rutile stannic oxide (space group P42/mnm, #136), Ca_Sn, charge +1, spin 3/2, about Cs symmetry, nucleus: Sn with 6 O at 2.00 to 2.13 Å, 2.13 Å from the atom with the most spin; r2SCAN on HSE06 geometries (remark: the ground state is unsure; the isotropic part lacks core polarization); Fermi contact term of the ¹¹⁹Sn hyperfine interaction: 53.0 MHz; anisotropic ¹¹⁹Sn hyperfine coupling constant b (A∥ = a + 2b): 1.55 MHz
diamond cubic Si (space group Fd-3m), Sn on Si's site next to interstitial Co, charge +1, spin 1, about C2v symmetry, nucleus: Sn with 4 Si at 2.52 to 2.57 Å and 1 Co at 2.85 Å, part of the defect, 2.85 Å from the atom with the most spin; HSE (remark: rough, as it's sensitive to the k-mesh; the isotropic part lacks core polarization); Fermi contact term of the ¹¹⁹Sn hyperfine interaction: -40.0 MHz; anisotropic ¹¹⁹Sn hyperfine coupling constant b (A∥ = a + 2b): -3.32 MHz
zinc blende gallium(III) arsenide, V_Ga-Sn_Ga complex, charge 0, spin 1, about Cs symmetry, nucleus: Sn with 4 As at 2.58 to 2.61 Å, part of the defect, 5.93 Å from the atom with the most spin; PBEsol on HSE06 geometries (remark: probably depends on the cell's size; the isotropic part lacks core polarization); Fermi contact term of the ¹¹⁹Sn hyperfine interaction: -20.9 MHz; anisotropic ¹¹⁹Sn hyperfine coupling constant b (A∥ = a + 2b): -4.30 MHz
zinc-blende SiGe (space group F-43m), Sn on Ge's site next to a vacancy of Si, an ordered alloy, charge -1, spin 1/2, about Cs symmetry, nucleus: Sn with 3 Si at 2.73 Å and 3 Ge at 2.94 to 3.02 Å, part of the defect, 3.02 Å from the atom with the most spin; r2SCAN on HSE06 geometries (remark: sensitive to the k-mesh; rough, as it's sensitive to the k-mesh; the isotropic part lacks core polarization); Fermi contact term of the ¹¹⁹Sn hyperfine interaction: 180 MHz; anisotropic ¹¹⁹Sn hyperfine coupling constant b (A∥ = a + 2b): -23.3 MHz
hexagonal gallium(III) nitride, V_Ga-Sn_Ga complex, charge +1, spin 3/2, about Cs symmetry, nucleus: Sn with 4 N at 1.99 to 2.08 Å, part of the defect, 4.67 Å from the atom with the most spin; PBEsol on HSE06 geometries (remark: the ground state is unsure; the isotropic part lacks core polarization); Fermi contact term of the ¹¹⁹Sn hyperfine interaction: 31.0 MHz; anisotropic ¹¹⁹Sn hyperfine coupling constant b (A∥ = a + 2b): 0.61 MHz
2H-aluminum nitride, Sn_Al, charge 0, spin 1/2, about Cs symmetry, nucleus: Sn with 4 N at 2.10 to 2.16 Å, part of the defect and with the most spin; HSE (remark: this charge is never the stable one; the isotropic part lacks core polarization); Fermi contact term of the ¹¹⁹Sn hyperfine interaction: -10741 MHz; anisotropic ¹¹⁹Sn hyperfine coupling constant b (A∥ = a + 2b): -112 MHz
monoclinic hafnium dioxide, Zr_Hf-Sn_Hf complex, charge -1, spin 1/2, about C1 symmetry, nucleus: Sn with 6 O at 2.07 to 2.36 Å, part of the defect and with the most spin; PBEsol on HSE06 geometries (remark: this charge is never the stable one; the isotropic part lacks core polarization); Fermi contact term of the ¹¹⁹Sn hyperfine interaction: -22701 MHz; anisotropic ¹¹⁹Sn hyperfine coupling constant b (A∥ = a + 2b): -53.8 MHz